trigonal ordered CdSe₀.₁₂₅Te₀.₈₇₅ (P3m1), P-for-Te substitution (site 1 of 7), 1-in-21 replacement | HSE06 | substitution energy: 2.10 eV
monoclinic Ga₆In₂N₇Sb (Pm), neutral Ga antisite on the In site (2-fold site), 32-atom simulation cell, with respect to the elemental phases | r2SCAN | defect formation energy: -0.23 eV
cubic TiW₇ (Im3̄m), Hf-for-Ti substitution, 1-in-4 replacement | r2SCAN+SOC | near-Fermi-level density of states (DOS, window half-width ≈ 0.4 eV): 0.414 states/eV per atom
half-Heusler TiNiGe (F-43m) | r2SCAN+rVV10 | volume: 14.7 Å^3/atom
monoclinic AgCuGa₂V₄ (Pm) | HSE12s | volume: 13.9 Å^3/atom
trigonal AlPd₄ZnZr₂ (P3̄m1) | vdW-DF3-opt2 (remark: doubtful: it includes the strain energy of another functional's geometry) | heat of formation: -0.74 eV atom⁻¹
Y3Ir2In4 (P-6) | r2SCAN | near-Fermi-level density of states (DOS, window half-width ≈ 0.4 eV): 0.530 states/eV per atom
tetragonal Ga₄Ni₃Y₂Zn (P4̄m2), neutral Ni antisite on the Y site, periodic cell with 30 atoms | r2SCAN | near-Fermi-level density of states (DOS, window half-width ≈ 0.4 eV): 0.599 states/eV per atom